{"compound": "CaMg5Ag2 intermetallic", "space_group": "Immm", "system": "(010) surface, 8.7 Å thick film", "method": "optB88-vdW", "calculated E_gap [eV]": 0.00}
{"compound": "Ba4TeI4", "space_group": "C2/m", "system": "(010) surface, 4.9 Å film", "method": "DFT (PBEsol)", "calculated E_gap [eV]": 0.00}
{"compound": "Hf2TeSeH2I2", "space_group": "Pm", "method": "SCAN+rVV10", "calculated E_gap [eV]": 1.71}
{"compound": "ZrPd3 intermetallic", "space_group": "I4/mmm", "system": "(100) surface, 7.9 Å thick film", "method": "HSE06 hybrid DFT", "calculated E_gap [eV]": 0.00}
{"compound": "Sc2HfGa intermetallic", "space_group": "P4/mmm", "system": "(110) surface, 9.0 Å thick film", "method": "HSE12s", "calculated E_gap [eV]": 0.00}
{"compound": "AuAg8 intermetallic", "space_group": "I4/mmm", "system": "(110) surface, 6.1 Å thick film", "method": "v2-sregTM", "calculated E_gap [eV]": 0.00}
{"compound": "YScPd4Sn2 intermetallic", "space_group": "R-3m", "system": "(11-20) surface, 11.6 Å thick film", "method": "HSE06 hybrid DFT", "calculated E_gap [eV]": 0.00}
{"compound": "CaMgGe4O10", "space_group": "Pmc21", "method": "r2SCAN meta-GGA", "calculated E_gap [eV]": 3.49}
{"compound": "MgYNiCu intermetallic", "space_group": "F-43m", "system": "(110) surface, 4.6 Å thick film", "method": "HISS+SOC", "calculated E_gap [eV]": 0.00}
{"compound": "ordered CaCuP0.5As0.5", "space_group": "P-6m2", "system": "(11-20) surface, 8.1 Å thick film", "method": "optB86b-vdW", "calculated E_gap [eV]": 0.64}
{"compound": "Y2SbTe", "space_group": "R-3m", "system": "(11-20) surface, 4.3 Å thick film", "method": "r2SCAN meta-GGA", "calculated E_gap [eV]": 0.00}
{"compound": "In2AlPSb2", "space_group": "I-4m2", "system": "(100) surface, 4.4 Å film", "method": "HSE06 hybrid DFT", "calculated E_gap [eV]": 1.49}
{"compound": "zirconium selenide Zr3Se", "system": "(110)-oriented slab, t ≈ 8 Å, outermost Zr atoms replaced with Ti", "method": "r2SCAN meta-GGA", "calculated E_gap [eV]": 0.00}
{"compound": "Pd2AuCu2 intermetallic", "system": "(001)-oriented slab, thickness ≈ 9 Å, indexed as {110} in the underlying tetragonal cell, Ni substituted for the outermost Pd", "method": "HSE06 hybrid DFT", "calculated E_gap [eV]": 0.00}
{"compound": "In6As5P", "space_group": "P31m", "method": "HSE06 hybrid DFT", "calculated E_gap [eV]": 0.61}
{"compound": "La6GeTe3S2", "space_group": "C2/m", "method": "HISS", "calculated E_gap [eV]": 0.00}